Calculated properties

BaNbO3 (010) (Cmcm)
functional: r2SCAN+rVV10
work function φ: 1.65 eV

Ti2ZnN (150) (Cmcm)
functional: DFT-r2SCAN
work function φ: 3.72 eV

TaW2 (11-20) (P-3m1)
functional: DFT-r2SCAN
work function φ: 4.76 eV

LiNiGe (10-12) (P63/mmc), spin polarisation off
functional: DFT-r2SCAN
work function φ: 3.92 eV

LiPdIn2 (331) (Fm-3m)
functional: r2SCAN+rVV10
work function φ: 4.03 eV

Mo3GaSi5 (001) (Pnma)
functional: DFT-r2SCAN
work function φ: 4.45 eV

Ni2GeAs (11-23) (P-6m2), spin polarisation off
functional: DFT (LDA)
work function φ: 4.94 eV

rock-salt indium monoarsenide (100)
functional: DFT-r2SCAN
work function φ: 4.70 eV
experimental value: InAs (F-43m): work function 5.07 eV

Nb5WOs2 (10-10) (R-3m)
functional: DFT-r2SCAN
work function φ: 3.93 eV

LaPd5 (21-31) (P6/mmm)
functional: DFT-r2SCAN
work function φ: 4.27 eV

Ti2V2C3 (31-1) (C2/m)
functional: DFT-r2SCAN
work function φ: 4.14 eV

RuPt (P4/nmm), (001) surface
functional: DFT-r2SCAN
work function φ: 5.36 eV